First-principles data

When Pb2ZnS3 (space group C2/m) is calculated with DFT (r2SCAN), the formation energy is -0.63 eV per atom.
When HfZnGa2 (space group P4/mmm) is calculated with MACE-MPA-0 (machine-learned potential), the formation energy is -0.40 eV per atom.
We ran DFT (r2SCAN) on CaHf2Pt3 (space group P4/mmm) and found that its formation energy is -1.09 eV per atom.
When ZrPd2Au (space group I4/mmm) is calculated with DFT-PBEsol, the formation energy is -0.76 eV per atom.
We ran hybrid DFT (HSE06) on Na2TaBiO6 (space group Fm-3m) (remark: doubtful: it includes the strain energy of another functional's geometry) and found that its formation energy is -1.87 eV per atom.
When Ag3CuPd2Sn2 (space group Amm2) is calculated with rev-vdW-DF2 (remark: doubtful: it includes the strain energy of another functional's geometry), the formation energy is -0.16 eV per atom.
When BaPtGaSn2 (space group Imm2) is calculated with DFT (r2SCAN), the formation energy is -0.72 eV per atom.
We ran hybrid DFT (HSE06) on Mg2Si (space group P4/nmm) and found that its formation energy is -0.07 eV per atom. In the lab, Mg2Si (cubic, Fm-3m) shows a formation enthalpy of -63.59 kJ/mol.
When CsLuSTe (space group R3m) is calculated with rSCAN (remark: doubtful: it includes the strain energy of another functional's geometry), the formation energy is -1.77 eV per atom.
When LaSF (space group R-3m) is calculated with DFT-PBEsol, the formation energy is -3.04 eV per atom.
When YLu3Ag2O4 (space group Amm2) is calculated with MACE-MPA-0 (machine-learned potential), the formation energy is -2.53 eV per atom.
When Sc2BiSbO8 (space group Immm) is calculated with TPSS (remark: doubtful: it includes the strain energy of another functional's geometry), the formation energy is -2.19 eV per atom.
When BaRh3Al2 (space group P6/mmm) is calculated with DFT (r2SCAN), the formation energy is -0.74 eV per atom.
We ran r2SCAN+D3(BJ) on As2OSe2 (space group C2/m) and found that its formation energy is -0.42 eV per atom.
When CaRuPb2O6 (space group R-3) is calculated with SevenNet-l3i5 (machine-learned potential), the formation energy is -1.41 eV per atom.
When YCoH6 (space group R-3m) is calculated with GAM, the formation energy is 0.00 eV per atom.